{"compound": "Rh2PtAl3", "space_group": "P4/mmm", "method": "LAK", "E_form [eV/atom]": -1.05}
{"compound": "VPt3Zn2", "space_group": "P4/mmm, #123", "method": "PET-OMat-S (machine-learned potential)", "E_form [eV/atom]": -0.56}
{"compound": "In2GaAlO6", "space_group": "P-6m2", "method": "r2SCAN", "conduction-band effective mass [mₑ]": 0.26}
{"compound": "TiTa2Mo", "space_group": "Fm-3m, #225", "system": "fixed TiV2Mo cell", "method": "optB88-vdW", "DOS within ~0.2 eV of E_F [states/eV per atom]": 1.221, "average Fermi velocity [10⁵ m/s]": 5.396}
{"compound": "TlInCl3", "space_group": "R3, #146", "system": "(0001) biaxial strain, ε_∥ = +1.5%, ε_⊥ = 0", "method": "HSE06", "calculated smallest valence-to-conduction band gap at the same k-point [eV]": 3.252}
{"compound": "MoZn2Al", "space_group": "P4/mmm, #123", "method": "r2SCAN+rVV10", "atomic volume [A^3/atom]": 14.1}
{"compound": "Ru2ZnAl3", "space_group": "Cmmm, #65", "method": "PET-OMAD-S (machine-learned potential)", "lowest Γ-point phonon frequency excluding acoustic modes (imaginary reported as negative) [cm-1]": 97.61}
{"compound": "ScBr2I", "space_group": "C2/m, #12", "method": "rVV10", "E_form [eV/atom]": -1.89}
{"compound": "NaIF", "space_group": "I4/mmm, #139", "method": "PBEsol", "remark": "doubtful: the gap is so narrow that the bands may be crossed or inverted", "calculated electronic band gap [eV]": 0.13}
{"compound": "Ta4Nb2Mo", "space_group": "Cmmm, #65", "method": "HSE12", "calculated electronic band gap [eV]": 0.00}
{"compound": "Ca2BN2Br", "space_group": "R-3m", "method": "PBEsol", "atomic volume [A^3/atom]": 18.1}
{"compound": "LaSc3InN5", "space_group": "Imm2, #44", "system": "fixed YSc3InN5 cell", "method": "optB88-vdW", "remark": "doubtful: the gap is so narrow that the bands may be crossed or inverted", "calculated smallest valence-to-conduction band gap at the same k-point [eV]": 0.127}